Computed values

epsilon-FeSi-type NiSi by revTPSS => D(E) averaged from about 0.2 eV below to about 0.2 eV above E_F 0.329 states/eV per atom
Cu [Fm-3m], +3% biaxial strain in the (110) plane, other dimensions held by PET-OMAD-S (machine-learned potential) => E(ε) − E(0) 20.21 meV per atom, ⟨σ_∥⟩ (tension positive) 8.816 GPa
Cr4NiO14Sr5 [C2/m, monoclinic] by PBE+U => magnetic moment per atom 0.42 μ_B/atom
Cu4Ga4IrNi [P4mm, tetragonal] by SevenNet-0 (machine-learned potential) (remark: doubtful: it relaxed to a cell whose proportions differ from the given one's by over 8%; without LO-TO splitting) => top zone-centre optical mode 231 1/cm